r2SCAN meta-GGA gives V$_2$Ag$_2$MgBaO$_8$ (P$\bar{3}$, no. 147) (+2.25% uniaxial strain along [1-100]) a minimum optical phonon frequency ω$_{min}$ at the Γ point (imaginary modes negative) of 47.16 1/cm. HSE06 hybrid DFT gives SrPbN2 (I-42d) a mean atomic volume of 18.4 Å³ per atom. AM05 gives Al$_4$GaInP$_2$As$_4$ (Cm, no. 8) (+3% biaxial strain in the (100) plane) a strain energy of 18.85 meV/atom and an average in-plane stress (tensile positive) of 4.260 GPa. rVV10 gives Au$_2$N$_2$C$_2$SO (Pm, no. 6) (+1% biaxial strain in the (001) plane) a mean atomic volume of 18.3 Å³ per atom. r2SCAN meta-GGA gives Hg$_4$Mg$_2$Se$_5$S (Cm, no. 8) (+1.5% biaxial strain in the (100) plane) (remark: without LO-TO splitting) a top zone-centre optical mode of 330 1/cm. DFT (PBEsol) gives TaTl$_3$S$_4$ (I$\bar{4}$3m, no. 217) a static relative permittivity of 19.0. WC predicts that 2H-gold (remark: doubtful: it includes the strain energy of another functional's geometry) has an energy relative to the face-centred cubic (fcc) structure of 3.26 meV/atom. SevenNet-0 (machine-learned potential) predicts that Ga$_3$Co$_4$Mn (R$\bar{3}$m, no. 166) (-1.2% biaxial strain in the (0001) plane) has a strain energy of 4.077 meV/atom and an average in-plane stress (tensile positive) of -4.604 GPa.